Computed values

Task: estimate the optB88-vdW//r²SCAN+rVV10 result for the reaction HfCp(NMe2)3 → C11H22HfN3* + H* (by C-H scission; HfCp(NMe2)3 = (cyclopentadienyl)tris(dimethylamido)hafnium) at a full inhibitor layer of butyltrihydroxysilane (bound by Si(nBu)(OH)3 → SiC4H11O3* + ½ H2; 5.1 per nm²), less one molecule per cell, on clean (0001) facet of Ru (surface cell area 1.57 nm²) (remark: not checked against measurements; a product has no bond to the surface, and might desorb; the reference layer relaxed to a lower form).
Answer: ΔE, separated reactants → adsorbed products 0.41 eV

Task: estimate the ωB97M-V//r²SCAN+rVV10 result for the reaction C4H9S* + H* → BuSH at a full inhibitor layer of butanethiol (bound by BuSH + NH2* → C4H9S* + NH3; 3.8 per nm²) on monoclinic HfO2(001) (aminated, bridging NH2: 3.8 nm⁻², bridging OH: 3.8 nm⁻²) (surface cell area 1.06 nm²) (remark: r2SCAN+rVV10 missed its lab check on layers' densities and losses; the slab has a lower form).
Answer: reaction energy before product desorption 0.60 eV, ΔE_rxn (separated products) 1.98 eV and gaseous product desorption energy 1.38 eV

Task: estimate the r²SCAN+rVV10 result for the reaction F* + MoCl5 → Cl* + MoFCl4 on amorphous Al2O3 with 7.2 F per nm² (1.11 nm² cell) (remark: not checked against measurements; one patch of a glass that a learned potential made; other bonds change too; the slab has a lower form).
Answer: ΔE, separated reactants → adsorbed products -1.55 eV, E(separated products) − E(separated reactants) 1.29 eV and gaseous product desorption energy 2.84 eV

Q: What does optB88-vdW//r²SCAN+rVV10 give for the reaction Cl* + MoO2Cl2 → MoO2Cl3* (bound by one of its O in the place of that Cl) on Cu(100), with half a layer of Cl in fourfold hollows (c(2×2)) (1.01 nm² cell) (remark: not checked against measurements; the product is barely a minimum)?
A: The ΔE, separated reactants → adsorbed products is 0.32 eV.